Calculated properties

## dissociation of adsorbed Ru(acac)3 into adsorbed Ru(CH3C(O)CHC(CH2)O)(acac)2 and adsorbed H on Ru(0001), acac: acetylacetonate
harmonic transition-state theory on rev-vdW-DF2 results
remark: this method missed its lab check on barriers; close to its periodic image, so may depend on the cell's size
log10 k_b (s⁻¹ per site, unit coverages) at 300 °C: -4.2

## amorphous SiO2 slab bearing 1.4 free OH groups per square nanometer, one impact of a neutral 25 eV Ar atom, incident along the normal, aimed at a point 0.1 Å from the highest Si atom, on a line that passes 1.28 Å from O at the top and 1.96 Å from H 0.1 Å above the top, slab at 0 K, depths below the host's highest atom, negative above it
r2SCAN molecular dynamics results
remark: one trajectory, not a mean; a learned potential made the glass
projectile depth after 1.2 fs: -3.07 Å
projectile depth after 7.1 fs: -2.42 Å
projectile depth after 13.1 fs: -1.78 Å
projectile depth after 19.4 fs: -1.13 Å
projectile depth after 28.3 fs: -0.49 Å
projectile depth after 49.3 fs: -0.58 Å

## amorphous gallium zinc oxide with an atomic Ga:Zn ratio of 2:1, O atom (bonded to 3 Ga; 2.70 Å from the defect) at an O vacancy holding one H (charge -1; as H on metal; the missing O was bonded to 3 Ga; nearest metals Ga at 1.4 Å, Ga at 1.6 Å, Ga at 2.2 Å, Ga at 3.4 Å and Zn at 3.4 Å)
DFT (r2SCAN) results
remark: such values missed their lab check; a learned potential made the glass; metals trap two of the electrons, and in HSE06 such forms are almost never as stable as charge +1
¹⁷O C_Q: 4.93 MHz
EFG asymmetry parameter η: 0.50

## hydroxylated monoclinic ZrO2(-111), with 4.5 bridging OH per nm², reaction MoCl5 → MoCl4* + Cl* at a full inhibitor layer of aniline (bound by aniline + OH* → C6H6N* + H2O; 2.3 per nm²), 1.33 nm² cell, gas at 10 Pa
transition-state theory on r2SCAN+rVV10 results
remark: not checked against measurements; an unconfirmed saddle; other bonds change too; with estimated vibrations
log10 of the pre-exponential factor for the reaction from the adsorbed state in s⁻¹ at 400 °C: 13.2
base-10 logarithm of the unimolecular rate constant from the adsorbed state in s⁻¹ at 400 °C: 10.2

## Al_5 cluster on the clean m-HfO2(-111) surface, lowest form found, unreacted with the surface
DFT (PBEsol) results
remark: the same calculation in r2SCAN+rVV10 missed its lab check
energy per atom above the bulk-metal reference: 0.84 eV
E_b = (E_slab + n E_atom − E_cluster/slab)/n: 2.97 eV
energy cost of dividing into two surface-bound clusters with 3 and 2 atoms: 1.54 eV

## WF6/β-Si3N4(0001) adsorption system with site densities of 6.0 per nm² for NH2 and 6.0 per nm² for NH, coverage 0.67 per nm², intact
CCSD(T)-corrected RPA+rSE//r2SCAN+rVV10 results
remark: not checked against measurements
E_ad (negative values indicate attraction to the surface): -0.93 eV

## 4H-SiC in P63mc, B on Si's site next to F on C's site, 4H polytype, charge +2, Cs symmetry, local vibrational mode: the 2nd highest of 2, mostly of atoms other than the defect's B and F, in a phonon gap
DFT (r2SCAN) results
remark: its lab check passed, but had no case like this
harmonic wavenumber: 683 cm^-1
harmonic vibrational frequency with the defect's ¹¹B replaced by ¹⁰B: 684 cm^-1

## titanium(III) nitride in Fm-3m, No. 225
RPBE on rescaled r2SCAN geometries results
remark: not checked against measurements
bulk ballistic conductance per unit area along [011] at room temperature: 1.23 ×10¹⁵ S/m²

## the reaction cyclo[CH2CH2CH2CH2CH]* → cyclo[CH2CH2CH2CHCH]* + H* on Si-terminated C49-TiSi2(021) (axes a < c < b)
rev-vdW-DF2 results
remark: this method missed its lab check; the barrier may be too low, as DFT didn't follow the whole path
energy barrier for the surface reaction from the adsorbed initial state: 1.45 eV

## homogeneous gas-phase silylation step ZrF4 + Si2H6 → Zr(SiH3)F3 + SiH3F
transition-state theory with Eckart tunneling on ωB97M-V//ωB97X-D3(BJ) results
remark: not checked against measurements
base-10 logarithm of the limiting high-pressure rate constant k_∞ in cm³ molecule⁻¹ s⁻¹ at 100 °C: -33.3
base-10 logarithm of the limiting high-pressure rate constant k_∞ in cm³ molecule⁻¹ s⁻¹ at 200 °C: -29.1
base-10 logarithm of the limiting high-pressure rate constant k_∞ in cm³ molecule⁻¹ s⁻¹ at 300 °C: -26.4
base-10 logarithm of the limiting high-pressure rate constant k_∞ in cm³ molecule⁻¹ s⁻¹ at 400 °C: -24.5

## interstitial H at the metastable form of the coincidence interface of IrAl(110) with O-terminated α-quartz SiO2(0001), most stable interstitial site, one solute atom per 1.27 nm², matched at 10:6 surface cells, rotated by 0°, SiO2 strained by 1.4% and -0.6%
DFT (r2SCAN) results
remark: not checked against measurements; an idealized interface, with no sites tried inside the SiO2; the partner has distorted; the clean interface may be only metastable; the host has moments that may be an artifact
E_seg relative to a bulk IrAl interstitial site (negative = bound): -2.69 eV

## gaseous ScHCl2, name: dichlorohydridoscandium
r2SCAN-D4//ωB97X-D3(BJ) results
remark: not checked against measurements
vertical ionization energy: 10.37 eV
IP_ad (cation rearranges during geometry optimization): 9.17 eV
electron affinity (vertical): 1.35 eV
AEA: 1.56 eV
VDE (anion): 1.79 eV

## an isolated pair of neutral P and La atoms, lowest electronic state found, relative to the separate atoms
scalar-relativistic Hartree-Fock results
remark: not checked against measurements
interaction energy at a separation of 0.25 Å: 8807.8 eV
interaction energy at a separation of 0.3 Å: 5844.2 eV
interaction energy at a separation of 0.35 Å: 3944.6 eV
interaction energy at a separation of 0.4 Å: 2758.9 eV
interaction energy at a separation of 0.45 Å: 2002.8 eV
interaction energy at a separation of 0.5 Å: 1499.7 eV

## bare amorphous InGaZnO4, surface O atom (bonded to 2 Ga, and to Si of the adsorbate; 0.2 Å below the adsorbate-free surface's top heavy atom) beside intact adsorbed Si(OEt)4, coverage 0.86 per nm²
r2SCAN ΔSCF on r2SCAN+rVV10 geometries results
remark: its lab check passed, but had no case like this; one small patch, and a learned potential made the glass; at best metastable, as a reacted form is lower
O 1s binding energy (referenced to the vacuum level of the adsorbate-free surface, calibrated to one measured line): 537.04 eV
ΔE_B(O 1s) relative to the substrate line: 1.00 eV
initial-state component of the O 1s binding energy shift with respect to the substrate line: 0.31 eV
final-state component of the O 1s CLS (referenced to the substrate line): 0.69 eV

## free pair of neutral germanium and xenon atoms, lowest electronic state found
scalar-relativistic r2SCAN results
HOMO level at 0.7 Å separation: -3.17 eV
HOMO level at 0.8 Å separation: -3.17 eV
HOMO level at 0.9 Å separation: -3.21 eV
HOMO level at 1 Å separation: -3.32 eV
HOMO level at 1.1 Å separation: -3.43 eV
HOMO level at 1.2 Å separation: -3.52 eV

## the gas-phase reaction Si2Cl6 → Si(SiCl3)Cl2 + Cl
ωB97M(2)//PBE0-D3(BJ) results
bond dissociation enthalpy, ΔH_298: 450.2 kJ/mol

## gaseous SeOCl2, name: dichlorooxoselenium
CCSD(T)//ωB97X-D3(BJ) results
AEA: 2.72 eV

## thermal ALD of Ir on Ir(111) using IrH(PF3)4 and HCOOH, doses: 10 Pa for 2 s then 100 Pa for 10 s, with 5 s purges
a mean-field microkinetic model on rev-vdW-DF2 (worse than guessing on published processes) results
remark: this model missed its lab check; no growth of Ir; that may be false, as this functional puts deposition too far uphill
net Ir growth per cycle at 300 °C: 0.011 atoms/nm²
net Ir growth per cycle at 400 °C: 0.025 atoms/nm²

## bare molybdenum(110), Mo(C6H6)2 adsorbed on a full inhibitor layer of aniline (bound by aniline → C6H6N* + ½ H2; 2.6 per nm²), less one molecule per cell,, 1.54 nm² cell
r2SCAN+rVV10 results
shortest distance from the molecule's C to the surface's Mo: 2.28 Å
elevation of the precursor's Mo above the highest non-hydrogen atom of the undisturbed layer: 1.8 Å
net QTAIM (Bader) charge of the adsorbed species: -0.85 e

## gaseous As(O)H, name: hydridooxoarsenic
ωB97M-V//ωB97X-D3(BJ) results
ground-state multiplicity: 1

## Si in Fd-3m, recoiling Si atom, bonded to 4 Si, 144-atom cell at 0 K, kicked about 3° off [221], 19° from pointing at a bonded neighbour, on a line that passes 0.8 Å from the Si atom 2.2 Å ahead
r2SCAN molecular dynamics results
remark: not checked against measurements; may be too low, as the damage wasn't relaxed
displacement threshold energy E_d for creating a stable defect of any kind: 15.0 eV
threshold displacement energy for Frenkel pair formation (not necessarily involving the struck atom): 15.0 eV

## ZnO(0001) (wurtzite, hydroxylated, 5.6 bridging OH/nm²), surface O atom (bonded to H and Zn, and to Ga of the adsorbate; 0.5 Å above the adsorbate-free surface's top heavy atom) beside the adsorbed product of the step O-GaEt2* + H2O → O-GaEt(OH)* + C2H6 (earlier: GaEt3 binds at O-H and loses Et as C2H6), coverage 0.92 per nm²
r2SCAN ΔSCF on r2SCAN+rVV10 geometries results
remark: its lab check passed, but had no case like this; the slab has an unscreened polarization field; the product may have lower forms
final-state component of the O 1s CLS (referenced to the substrate line): 1.14 eV

## SiI2* ⟶ SiI* + I* at the Ni-terminated (100) facet of δ-phase Ni2Si (lattice constants b < a < c)
r2SCAN+rVV10//rev-vdW-DF2 results
remark: not checked against measurements; a bond is so stretched that an adsorbate may be little more than its pieces
reaction energy with each species adsorbed separately: -0.56 eV

## Si4O5N2 glass, reaction Si-O + HF → Si-F + H-O of one molecule with one Si-O bond, at one 1.61 Å bond picked as typical, with the attacked Si bonded to 2 O and 2 N, and the leaving O to 2 Si at an angle of 167° to the bond
r2SCAN on r2SCAN+rVV10 geometries results
remark: barely checked against measurements; a learned potential made the glass; other bonds change too; probably about 0.2 eV too low, to judge by coupled cluster on molecules; a higher saddle may lie on the way
reaction barrier measured from the free molecule and the empty glass: 1.21 eV
reaction barrier measured from the molecule's most stable state beside the bond: 1.47 eV